Computed values

HSE06 predicts that H_i near the amorphous-SiO2/β-Ga2O3(-201) heterointerface (5.2 Å into the β-Ga2O3 from interface 1, bonded to 1 O at charge +1, bonded to 1 Ga at charge -1) (remark: one site in one model; one charge is only metastable; the H stays a proton, with its electrons on the stack's own atoms; its depth differs with its charge; this method missed its lab check) has a (+1/0) trap energy level above the β-Ga2O3 valence band (ET − EV) of 4.96 eV, a transition level below conduction band of β-Ga2O3 (+1/0) of -0.76 eV, a +1/0 CTL referenced to the VBM of amorphous SiO2 of 5.78 eV and a thermodynamic transition level (+1/0), energy below the conduction band minimum of amorphous SiO2 of 1.69 eV.